[DFT (r2SCAN)] Ni dissolved interstitially in a-SiCN:H with 39% H, charge state 0, averaged over the lowest-energy site in each cell (remark: this method missed its lab check; the glass is a bond-switching model): distance from Ni to its nearest neighbor = 1.68 Å
[DFT (r2SCAN)] SiC (P6_3mc, #186), Si-site Ni impurity at the basal 30° Shockley partial dislocation with C core, 4H polytype, Burgers vector 1/3⟨1-100⟩, line along ⟨11-20⟩, glide plane (0001), core structure: glide set, with its core atoms paired along the line, one defect per 12.3 Å of line: shortest interatomic distance from Ni in the bulk crystal (charge state -1) = 1.97 Å, Löwdin charge of Ni in the bulk, charge state -1 = 1.12 e, Hirshfeld-projected atomic moment of nickel in the bulk for defect charge -1 = 1.58 Bohr magnetons
[DFT (r2SCAN)] Si (Fd-3m, #227), nickel replacing silicon at the Shockley partial of 30° character, Burgers vector 1/6⟨112⟩, line along ⟨110⟩, glide plane (111), core structure: glide set, with its core atoms paired along the line, one defect per 15.4 Å of line: dNN(Ni) at the dislocation core, q = 0 = 2.26 Å, net atomic charge of Ni at the dislocation core from Löwdin population analysis, charge state 0 = 0.49 e, lowest-energy site to core center distance (q = 0) = 2.0 Å, excess Voronoi volume of its most stable site in the clean dislocation core, for charge state 0 = 8.2 %
[DFT (PBEsol)] Rh (Fm-3m, #225), nickel replacing rhodium at the pure edge (1/2)⟨110⟩ dislocation, 1/2⟨110⟩(111) slip system, dislocation line along ⟨112⟩, one defect every 9.3 Å along the dislocation: shortest bond length of Ni at the dislocation core = 2.49 Å, q_Löwdin(Ni) at the dislocation core = 0.41 e, distance from the dislocation core center to the most stable site = 4.1 Å, excess Voronoi volume of its most stable site in the clean dislocation core = -2.3 %
[DFT (PBEsol)] Mo (Im-3m, #229), nickel replacing molybdenum at the pure edge (1/2)⟨111⟩ dislocation, 1/2⟨111⟩(110) slip system, dislocation line along ⟨112⟩, one defect every 7.7 Å along the dislocation: shortest interatomic distance to Ni in the bulk crystal = 2.71 Å, Löwdin partial charge of Ni in bulk material = 0.43 e
[DFT (PBEsol)] Cu (Fm-3m, #225), nickel replacing copper at the pure edge (1/2)⟨110⟩ dislocation, 1/2⟨110⟩(111) slip system, dislocation line along ⟨112⟩, one defect every 8.7 Å along the dislocation: shortest interatomic distance to Ni in the bulk crystal = 2.5 Å, Löwdin partial charge of Ni in bulk material = 0.01 e
[DFT (PBEsol)] Ru (P6_3/mmc, #194), Ni substituting for Ru at an ⟨a⟩-type edge dislocation on the prismatic plane, 1/3⟨11-20⟩(1-100) slip system, line direction ξ = [0001], 1 defect per 8.5 Å of line length: shortest bond length of Ni at the dislocation core = 2.37 Å, q_Löwdin(Ni) at the dislocation core = 0.42 e, distance from the dislocation core center to the most stable site = 0.7 Å, excess Voronoi volume of its most stable site in the clean dislocation core = 3.6 %